MnFe4Al3 (I4/mmm)
functional: r2SCAN
remark: the magnetic order is undecided
total magnetic moment per atom: 1.46 μB/atom